DFT results

Q: What does GGA-PBEsol give for Ag2ZnSiSSe3 (space group Cm)?
A: The CBM effective mass is 0.10 m₀.

Q: What does WC give for TiAuAl (space group No. 216)?
A: The CBM effective mass is 0.61 m₀.

Task: estimate the r²SCAN+rVV10 result for AgIn$_2$AsS$_2$ (space group No. 119) (remark: doubtful: the gap is so narrow that the bands may be inverted).
Answer: CBM effective mass 0.05 m₀

Task: estimate the r²SCAN result for Ti$_2$N$_2$O (space group No. 139) (remark: doubtful).
Answer: CBM effective mass 0.32 m₀

Q: What does r²SCAN give for GaPbIO$_6$ (space group No. 149)?
A: The CBM effective mass is 0.51 m₀.

Task: estimate the r²SCAN result for Ba$_3$Sc$_2$Cu$_2$O$_5$Se$_2$ (space group No. 139).
Answer: CBM effective mass 0.42 m₀

Q: What does r²SCAN+D3(BJ)-ATM give for NaBi$_2$TaO$_6$ (space group No. 146)?
A: The CBM effective mass is 0.99 m₀.

Task: estimate the r²SCAN result for K$_2$HgBr$_3$Cl (space group No. 8).
Answer: CBM effective mass 0.41 m₀

Q: What does r²SCAN+D3(BJ)+SOC give for CdHgZn2Te2Se2 (space group P2)?
A: The CBM effective mass is 0.07 m₀.

Q: What does HSE06 give for Pb$_4$CdSTe$_4$ (space group No. 160)?
A: The CBM effective mass is 0.18 m₀.

Task: estimate the HSE06 result for TaNb$_2$N$_5$ (space group No. 36).
Answer: CBM effective mass 0.45 m₀

Q: What does GGA-PBEsol give for ScLiSe$_2$ (space group No. 160)?
A: The CBM effective mass is 0.79 m₀.

Q: What does MS1 give for ScPb$_2$TaO$_6$ (space group No. 38)?
A: The CBM effective mass is 0.36 m₀.

Q: What does LDA give for PbGeTeO$_6$ (space group No. 149)?
A: The CBM effective mass is 0.40 m₀.

Task: estimate the AM05 result for Fr$_6$Se$_2$IBr (space group No. 187).
Answer: CBM effective mass 0.30 m₀

Task: estimate the GGA-PBEsol result for Ag$_3$AuC$_4$N$_4$S$_4$ (space group No. 6).
Answer: CBM effective mass 0.70 m₀